a rutile-type TiO2–GeO2 superlattice with (001) interfaces (1 and 1 cation planes in turn, stress-free, space group Cmmm, the ideal rutile cell's axes a ≤ b) was studied in PBEsol on r2SCAN+rVV10 geometries (remark: this method missed its lab check), where its electronic dielectric constant along a equals 5.53, its relative permittivity at optical frequencies for E ∥ b equals 5.53 and its ε∞ along c equals 6.76.